crystal; system; method; remark; mid-film ε⊥ (vs. bulk clamped to the film's in-plane lattice) [%]; mean out-of-plane polar cation–anion off-centring in the bulk material [angstrom]
tetragonal P4mm BaTiO3 (001) grown on a SrO-terminated SrRuO3(001) bottom electrode and capped with an Ir(001) top electrode, in short circuit; TiO2-ended film 17 cation planes thick, cubic perovskite SrRuO3 and fcc Ir in-plane matched to the film, abrupt single-domain, polarization pointing down; r²SCAN+rVV10; not checked against measurements; -0.3; 0.14
tetragonal P4mm PbTiO3 (001) grown on a SrO-terminated SrRuO3(001) bottom electrode and capped with a Pt(001) top electrode, in short circuit; TiO2-ended film 17 cation planes thick, cubic perovskite SrRuO3 and fcc Pt in-plane matched to the film, abrupt single-domain, polarization pointing down; r²SCAN+rVV10; not checked against measurements; -2.2; 0.41